## CsGaSnTe4 (space group P4/nbm)
r2SCAN+rVV10 results
formation energy: -0.58 eV/atom